First-principles data

| crystal | space group | system | theory | remark | E_form [eV] |
|---|---|---|---|---|---|
| tetragonal Bi2PrO4Br | P4/mmm, no. 123 | neutral Br antisite on the Bi site, 32-atom host supercell, chemical potentials taken from the elemental phases | PBEsol | - | 1.84 |
| ScCo2NiC | P4/mmm | neutral Sc-on-Ni antisite, 30-atom cell, from the pure elements | SOGGA | doubtful: it includes the strain energy of another functional's geometry | 0.34 |
| orthorhombic Zn2Au2Mg3 | Cmmm, no. 65 | neutral Au antisite on the Zn site, 28-atom host supercell, chemical potentials taken from the elemental phases | AM05 | doubtful: it includes the strain energy of another functional's geometry | -0.79 |
| monoclinic Al4TaTi3 | C2/m, no. 12 | neutral H interstitial, 32-atom host supercell, chemical potentials taken from the elemental phases | r²SCAN+SOC | doubtful: it includes the strain energy of another functional's geometry | 0.01 |
| CuAlSnSe4 | Imma | neutral Sn-on-Cu antisite, 28-atom cell, from the pure elements | HSE06 | doubtful: it includes the strain energy of another functional's geometry | 2.21 |
| tetragonal CuRh2Zr | P4/mmm, no. 123 | neutral C interstitial, 32-atom host supercell, chemical potentials taken from the elemental phases | PET-OMat-S (machine-learned potential) | - | 0.10 |
| TaW2MoAs6 | Cm | neutral Ta-on-W antisite (6-fold site), 30-atom cell, from the pure elements | r²SCAN+rVV10 | doubtful: it includes the strain energy of another functional's geometry | -0.68 |
| trigonal ordered Cd0.25Zn0.75S0.75Se0.25 | P3m1, no. 156 | neutral vacant Zn site (site 5 of 6), 48-atom host supercell, chemical potentials taken from the elemental phases | MACE-MPA-0 (machine-learned potential) | - | 3.15 |